[mBEEF] LaPdIn2 in Cmcm, (001) surface, 11.2 Å thick film (remark: doubtful: it includes the strain energy of another functional's geometry): E_surf = 1.02 J/m²
[HSE06] MoRh4 in I4/m: calculated VBM–CBM gap = 0.00 eV
[HSE06] Pd4Au3 in Immm, (010) surface, 5.9 Å thick film (remark: doubtful: it includes the strain energy of another functional's geometry): E_surf = 1.35 J/m²
[vdW-DF-cx] Rb2In2SeS3 in Pm (remark: doubtful: it includes the strain energy of another functional's geometry): mixing enthalpy with respect to R-3m RbInS2 and R-3m RbInSe2 = 6.703 meV atom⁻¹